Calculated properties

Calculations on monoclinic FeNi2Te4 (space group C2/m, monoclinic) (external pressure of 10 GPa) with N12 (remark: doubtful: the average over energy may be far from the value at the Fermi level itself, and can even change the other way) yield a N(E) within ~0.2 eV of EF of 0.709 states/eV per atom.

Calculations on cubic ScSe (space group F-43m, cubic) with rSCAN yield a N(E) within ~0.2 eV of EF of 0.609 states/eV per atom, an average Fermi velocity of 4.458 10⁵ m/s and a ΔE (vs. P63/mmc phase) of 357.6 meV/atom.

With r2SCAN+D3(BJ), we obtain for 3R-TaS2 (space group R3m, rhombohedral) (uniaxial strain ∥ [0001]: -2%) a N(E) within ~0.2 eV of EF of 0.747 states/eV per atom, an average Fermi velocity of 2.702 10⁵ m/s, an E_strained − E_unstrained of 1.361 meV/atom and a uniaxial stress (tension positive) of -1.206 GPa.

Calculations on monoclinic InGaAl2N3Sb (space group Pm, monoclinic) with DFT-r2SCAN yield a N(E) within ~0.2 eV of EF of 0.173 states/eV per atom.

With DFT-PBEsol, we obtain for cubic Ti3MgC (space group Pm-3m, cubic) (in the Ti3AlC lattice) a N(E) within ~0.2 eV of EF of 0.562 states/eV per atom.

Calculations on tetragonal GdPt5Al2 (space group I4/mmm, tetragonal) with HSEsol yield a N(E) within ~0.2 eV of EF of 0.174 states/eV per atom, a spin polarization near the Fermi level of -5.77 % and a largest single-site spin moment (m_max) of 7.050 Bohr magnetons.

Calculations on cubic CuTiF6 (space group Fm-3m, cubic) with DFT-r2SCAN yield a N(E) within ~0.2 eV of EF of 0.470 states/eV per atom, a spin polarization near the Fermi level of -100 % and a largest single-site spin moment (m_max) of 0.828 Bohr magnetons.

Calculations on rhombohedral Mg4LiAg2 (space group R-3m, rhombohedral) (in the Mg4PdAg2 lattice) with LDA (VWN) yield a N(E) within ~0.2 eV of EF of 0.368 states/eV per atom.

Calculations on trigonal MnNi3Ga2 (space group P-3m1, trigonal) (biaxially strained by -1.5% in the (0001) plane) with DFT-r2SCAN yield a N(E) within ~0.2 eV of EF of 0.581 states/eV per atom, a spin polarization near the Fermi level of -28.21 %, a largest single-site spin moment (m_max) of 3.757 Bohr magnetons, an E_strained − E_unstrained of 6.250 meV/atom and an average in-plane normal stress (+ tensile, − compressive) of -5.689 GPa.

With r2SCAN-L, we obtain for trigonal MgAu2ZnAl (space group P3m1, trigonal) a N(E) within ~0.2 eV of EF of 0.246 states/eV per atom.

Calculations on orthorhombic RuPt (space group Pmmn, orthorhombic) with AM05 yield a N(E) within ~0.2 eV of EF of 0.967 states/eV per atom and an average Fermi velocity of 4.489 10⁵ m/s.

With LDA (VWN), we obtain for tetragonal SrY3Zn2 (space group P4/mmm, tetragonal) a N(E) within ~0.2 eV of EF of 1.463 states/eV per atom.

Calculations on tetragonal VIr2Zn (space group P4/mmm, tetragonal) with r2SCAN+D3(BJ) yield a N(E) within ~0.2 eV of EF of 0.713 states/eV per atom and an average Fermi velocity of 5.122 10⁵ m/s.

With DFT-HSE06, we obtain for Lu2Ni2Ga (space group Immm) a N(E) within ~0.2 eV of EF of 0.394 states/eV per atom.

Calculations on TiMoZnAl (space group Pmmm) (on the lattice of TiMoAuAl) with optB88-vdW yield a N(E) within ~0.2 eV of EF of 0.552 states/eV per atom and an average Fermi velocity of 4.086 10⁵ m/s.

With DFT-PBEsol, we obtain for rhombohedral CaCrF6 (space group R-3, rhombohedral) a N(E) within ~0.2 eV of EF of 0.942 states/eV per atom, a spin polarization near the Fermi level of 100 % and a largest single-site spin moment (m_max) of 1.687 Bohr magnetons.

With DFT-PBEsol, we obtain for cubic ScAgPtZn (space group F-43m, cubic) a N(E) within ~0.2 eV of EF of 0.490 states/eV per atom, an average Fermi velocity of 6.519 10⁵ m/s, an arithmetic mean of the Voigt and Reuss shear moduli of 29.25 GPa, a polycrystalline Young's modulus (Hill) of 81.83 GPa, a c11 of 148.5 GPa and a c12 of 127.7 GPa.

Calculations on 2H-Au (uniaxial strain ∥ [11-20]: -1%) with HSE12s yield a N(E) within ~0.2 eV of EF of 0.257 states/eV per atom and an average Fermi velocity of 14.67 10⁵ m/s.

Calculations on tetragonal NiGaAs (space group P4/nmm, tetragonal) with DFT-r2SCAN yield a N(E) within ~0.2 eV of EF of 0.380 states/eV per atom, an unscreened plasma energy averaged over polarisation directions of 4.454 eV, a basal-plane Drude plasma energy ħω_p of 4.472 eV, an ωp ∥ c of 4.417 eV, a direction-averaged resistivity scaling figure of merit (ρ0λ) of 13.59 10⁻¹⁶ Ω m² and a basal-plane ρλ of 13.76 10⁻¹⁶ Ω m².

Calculations on tetragonal BaZn2AgSi (space group I4mm, tetragonal) (in the BaMg2AgSi lattice) with DFT-HSE06 yield a N(E) within ~0.2 eV of EF of 0.368 states/eV per atom.

With DFT-r2SCAN, we obtain for tetragonal LaCu4In2 (space group I4/mmm, tetragonal) a N(E) within ~0.2 eV of EF of 0.344 states/eV per atom.

Calculations on tetragonal SrZn2SnSi (space group I4mm, tetragonal) with WC yield a N(E) within ~0.2 eV of EF of 0.241 states/eV per atom.

With DFT (LDA), we obtain for RuAl (space group I41/amd) a N(E) within ~0.2 eV of EF of 0.914 states/eV per atom and an average Fermi velocity of 3.320 10⁵ m/s.

With rev-vdW-DF2, we obtain for Hf2SSe2Te (space group P3m1) (+0.75% uniaxial strain along [11-20]) a N(E) within ~0.2 eV of EF of 0.213 states/eV per atom.